We ran HSE06 hybrid DFT on the (110) surface of In₇AlP₈ (F4̄3m) (In₃AlP₄-terminated, with P beneath, from the bulk band edges) and found that its E_vac − E_CBM is 3.99 eV.

When interstitial Te in Cd3ZnTe4 (P-43m) is calculated with HSE06 hybrid DFT, the emission bandwidth at 300 K for electron capture by a center of charge +1 is 0.23 eV.

When the (11-20) surface of Sc3ZnAl3Ge2 (P-62m) (ending in half a plane of Al over Al) is calculated with r2SCAN meta-GGA, the vacuum work function is 4.22 eV.

When the (101̄0) surface of Sr₄Ta₂O₉ (P6₃/m) (terminated by 2 Sr (out of Sr₂Ta₂), with 2 O, O, O, 2 Ta (out of Sr₂Ta₂) and 2 O beneath, from the bulk band edges) is calculated with HSE06 hybrid DFT, the E_vac − E_CBM is -0.88 eV.

When the (001) surface of Mg₂V₄O₉ (C2/c) (Mg-terminated, with 3 O beneath) is calculated with r2SCAN meta-GGA, the vacuum work function is 2.92 eV.

We ran r²SCAN+rVV10 on the (11-2) surface of La6P3SeS2 (C2/m) (ending in La6P3SeS2 over La6P3SeS2) and found that its vacuum work function is 2.54 eV.

We ran HSE06 hybrid DFT on a native oxygen interstitial complexed with silicon at the yttrium position in C-type Y₂O₃ (remark: some electrons of Si_Y(-2) may be the host's own) and found that its pairing energy (Fermi energy at the conduction band edge, > 0 is attractive) is -0.39 eV.

When the (101̄) surface of Y₃VO₅(OH)₃ (P2₁/m) (Y-terminated, with O₃H₂ beneath, from the bulk band edges) is calculated with r²SCAN+U, the valence band maximum below the vacuum level is 3.69 eV.

We ran r2SCAN meta-GGA on Sc at infinite dilution in 4H-Ag (P6₃/mmc) (remark: it replaces Ag) and found that its solution energy relative to the elemental solute is -0.53 eV, its ΔH_sol at saturation is 0.40 eV and its ΔV on adding the solute is 3.2 Å³ per solute atom.

When antimony at the zirconium position in HfZrO₄ (P2₁) is calculated with r²SCAN with HSE06 band edges, the (−/+) thermodynamic transition level above the valence band edge is 3.15 eV and the (−/+) thermodynamic transition level below the conduction band edge is 2.56 eV.

We ran r2SCAN meta-GGA on the (101̄0) surface of Ta₅Al₃C (P6₃/mcm) (Al-terminated, with Ta beneath) and found that its surface energy is 2.35 J m-2.

When Sr on Hf's site next to Y on Hf's site in HfO2 (Pca21) is calculated with HSE06 hybrid DFT, the pairing energy (Sr_Hf⁰ + Y_Hf⁻ → (Sr_Hf–Y_Hf)⁻, > 0 is attractive) is 0.18 eV and the pairing energy (Sr_Hf²⁻ + Y_Hf⁻ → (Sr_Hf–Y_Hf)³⁻, > 0 is attractive) is -0.31 eV.

We ran r2SCAN meta-GGA on the (100) surface of YCrS₃ (Pnma) (terminated by 2 S, with Y beneath) and found that its filled surface-state level above Ev is 0.51 eV and its direction-averaged surface stress (tensile positive) is 0.5 N/m.

When the (110) surface of Ga₄Sb₃As (P4̄3m) (Ga₂SbAs-terminated, with Ga₂Sb₂ beneath, from the bulk band edges) is calculated with HSE06 hybrid DFT, the valence band maximum below the vacuum level is 4.81 eV.

When O on N's site next to interstitial N in wurtzite GaN (P63mc) is calculated with r2SCAN meta-GGA (remark: O_N–N_i(-2) has rearranged away from the named sites), the (2−/0) thermodynamic transition level above the valence band edge is 2.15 eV.

We ran r2SCAN meta-GGA on the (101) surface of YSc (Pmma) (terminated by a half-occupied layer of Sc, with Sc beneath) and found that its vacuum work function is 3.17 eV.

We ran r²SCAN with HSE06 band edges on lanthanum at the strontium position in Sr₃GeO₅ (P4/ncc) (4c site (0.25, 0.25, -0.01)) and found that its no. of unpaired e⁻ (charge +1) is 0.00, its no. of unpaired e⁻ (charge 0) is 1 and its no. of unpaired e⁻ (charge -1) is 0.00.

When Ta vacancy in Ta2Pd3Se8 (Pbam) is calculated with r²SCAN with HSE06 band edges, the zero-phonon line energy E_ZPL for capture of an electron by the defect with charge +1 is 0.68 eV, the Franck–Condon shift for electron capture at charge +1 is 0.09 eV, the luminescence band maximum for radiative capture of an electron by the defect with charge +1 is 0.59 eV and the emission bandwidth at 300 K for electron capture by a center of charge +1 is 0.16 eV.

We ran HSE06 hybrid DFT on Cd migration by the vacancy mechanism in BeO (P63mc) (wurtzite, on Be's site, paired with a vacancy of Be, charge -2) and found that its migration energy in the (0 0 1) plane is 2.11 eV and its maximum saddle-point energy of jumps in which the solute moves is 0.36 eV.

When SrCaIrGa (R3m) is calculated with r²SCAN+rVV10, the relaxation strain of the exfoliated layer is 1.1 %, the layer-to-layer distance in the crystal is 7.67 angstrom and the d_min (interlayer, atom to atom) is 4.46 angstrom.

We ran r²SCAN+rVV10 with HSE06 band edges on a selenium vacancy in MgZnTeSe (R3m) and found that its zero-phonon line energy E_ZPL for capture of an electron by the defect with charge +2 is 1.56 eV, its Franck–Condon shift for electron capture at charge +2 is 0.92 eV, its mean energy of the phonons coupled to electron capture by a center of charge +2 is 13 meV, its lower bound on the HR factor for electron capture at charge +2 is 72.7, its classical activation energy for non-radiative electron capture by a centre of charge +2 is 0.11 eV and its luminescence band maximum for radiative capture of an electron by the defect with charge +2 is 0.64 eV.

We ran r²SCAN+U on the (210) surface of CrTiMoO6 (P42nm) (ending in 3 O over CrTiMo, from the bulk band edges) and found that its E_vac − E_CBM is 5.55 eV.

When TaWS₄ (Pm) is calculated with r²SCAN+rVV10, the NN W–S separation is 2.41 angstrom and the NN Ta–S separation is 2.44 angstrom.

When Ca₂LaIr (Cmcm) is calculated with r²SCAN+rVV10, the atomic volume is 31.0 Å3/atom.

We ran r²SCAN+rVV10 on the (100) surface of USbTe (P4/nmm) (USbTe-terminated, with USbTe beneath) and found that its vacuum work function is 4.22 eV.

When the (001) surface of BaCa(O2)2 (P-1) (ending in CaO2 over O, from the bulk band edges) is calculated with r2SCAN meta-GGA, the valence band maximum below the vacuum level is 3.73 eV.

We ran HSE06 hybrid DFT on the (001) surface of LiGdCl₄ (I4₁/a) (terminated by 2 Cl, with LiGd beneath, from the bulk band edges) and found that its valence band maximum below the vacuum level is 8.96 eV.

When the (101̄1) surface of Ag₂NiCr₃Se₈ (R3̄m) (terminated by a half-occupied layer of Se, with Se beneath) is calculated with r2SCAN meta-GGA, the vacuum work function is 5.66 eV.

When the (101) surface of tetragonal SrTiO3 (I4/mcm) (ending in half a plane of SrO3 over Ti, SrO3 and Ti, from the bulk band edges) is calculated with r2SCAN meta-GGA, the E_vac − E_CBM is 3.88 eV. In the lab, SrTiO3 (Pm-3m) shows an electron affinity of 3.9 eV.

We ran r2SCAN meta-GGA on fluorine at the oxygen position complexed with carbon at the oxygen position in beta-Ga₂O₃ (remark: the host may rearrange around C_O–F_O(+3); the host may rearrange around C_O(+2)) and found that its pairing energy (C_O²⁺ + F_O⁺ → (C_O–F_O)³⁺, > 0 is attractive) is -0.33 eV.

When nitrogen at the oxygen position in grossular (Ca₃Al₂Si₃O₁₂) is calculated with r²SCAN with HSE06 band edges, the zero-phonon line energy E_ZPL for capture of an electron by the defect with charge 0 is 3.82 eV, the Franck–Condon shift for electron capture at charge 0 is 1.28 eV, the mean energy of the phonons coupled to electron capture by a center of charge 0 is 82 meV, the lower bound on the HR factor for electron capture at charge 0 is 15.6, the classical activation energy for non-radiative electron capture by a centre of charge 0 is 1.26 eV and the luminescence band maximum for radiative capture of an electron by the defect with charge 0 is 2.54 eV.

We ran r2SCAN meta-GGA on the (011̄2) surface of Hf₂PtAl₃ (R3̄m) (terminated by a half-occupied layer of Hf, with 2 Al beneath) and found that its vacuum work function is 3.78 eV.